DFT results

| Formula | System | Method | Remark | Initial-state term of the Si 2p XPS chemical shift, measured from the mean peak position within the Si layer of the defect-free model [eV] | Si 2p XPS shift, screening part (ref. average peak position inside defect-free silicon) [eV] |
|---|---|---|---|---|---|
| SiO2/Si(110) | Si atom (bonded to 4 O at 1.61 to 1.63 Å; 4.9 Å from the defect's centre; 5.0 Å into the amorphous SiO2 from the interface) at a Si dangling bond (backed by three O) (charge 0; spin moment 1 μB; 4.3 Å into the amorphous SiO2 from the interface) in a stack | PBEsol ΔSCF on HSE06 geometries | atoms' shifts narrowly missed their lab check; one small model of the interface; the frozen core made Si's shifts 12% too large in test molecules; includes this model's interface dipole | 1.44 | 2.25 |